Computed values

La3Ni2Ga2(100) surface in Pbcm, no. 57, non-spin-polarized
functional: r2SCAN
E_surf: 0.86 J m⁻²

Sc4Sn2C(001) surface in I4/mmm, no. 139
functional: r2SCAN
E_surf: 0.67 J m⁻²

Ta3W4 in I4/mmm, (105) surface
functional: r2SCAN
E_surf: 3.43 J m⁻²

Y2Cu3Ga5(010) surface in Ibam, no. 72
functional: r2SCAN
E_surf: 1.37 J m⁻²

Ca2SnO4(110) surface in Pbca, no. 61
functional: r2SCAN
E_surf: 1.25 J m⁻²

Zr4NbTe4(120) surface in I4/m, no. 87
functional: r2SCAN
E_surf: 0.55 J m⁻²

SrMg8Zn15S24 in P1, (-111) surface
functional: r2SCAN
E_surf: 0.48 J m⁻²

LiGa(331) surface in Fd-3m, no. 227
functional: r2SCAN
E_surf: 0.70 J m⁻²

Hf3O(11-26) surface in R-3c, no. 167
functional: r²SCAN+rVV10
E_surf: 2.50 J m⁻²

SrLaO2(O2) in Amm2, (001) surface
functional: r²SCAN+rVV10
remark: may be polar
E_surf: 0.55 J m⁻²

BaMg(CO3)2 in R-3c, (01-18) surface
functional: r2SCAN
E_surf: 0.44 J m⁻²

YAsS(100) surface in Pnma, no. 62
functional: r²SCAN+rVV10
E_surf: 0.74 J m⁻²